Within HISS, Hf4 Mn1 Rh3(110) surface (P4/mmm, no. 123) (slab thickness = 4.5 Å) (remark: doubtful) is found to have an electron work function of 3.99 eV.
Within DFT-PBEsol, a neutral As vacancy (site 2 of 4) in B5SbAs4 (R3m) (30-atom cell, from the pure elements) is found to have an E_form of 5.77 eV.